## Ta3Ru in P4/mmm, +1.5% biaxial strain in the (001) plane
AM05 results
density of electronic states g(E) within roughly 0.2 eV on either side of the Fermi level: 0.453 states/eV per atom
mean Fermi velocity ⟨vF⟩: 5.361 10⁵ m/s

## B2 TiRu in Pm-3m
r²SCAN results
density of electronic states g(E) within roughly 0.2 eV on either side of the Fermi level: 0.232 states/eV per atom
mean Fermi velocity ⟨vF⟩: 6.951 10⁵ m/s

## Mo2 S2 Se4 Sn1 in P3m1, No. 156
OFR2 results
density of electronic states g(E) within roughly 0.2 eV on either side of the Fermi level: 0.283 states/eV per atom

## Al4 Cu5 Ta1 in P4/mmm, No. 123
GGA-PBEsol results
density of electronic states g(E) within roughly 0.2 eV on either side of the Fermi level: 0.234 states/eV per atom

## In1 Pd4 Sn1 in Cmmm, No. 65
r²SCAN results
density of electronic states g(E) within roughly 0.2 eV on either side of the Fermi level: 0.370 states/eV per atom

## Ag2 Al2 Y1 in I4/mmm, No. 139
r2SCAN+SOC results
density of electronic states g(E) within roughly 0.2 eV on either side of the Fermi level: 0.467 states/eV per atom

## Ga1 Pt6 W1 in P4/mmm, No. 123
HSE03 results
density of electronic states g(E) within roughly 0.2 eV on either side of the Fermi level: 0.469 states/eV per atom

## In2Al2NAs3 in P3m1
vdW-DF-C09 results
density of electronic states g(E) within roughly 0.2 eV on either side of the Fermi level: 0.100 states/eV per atom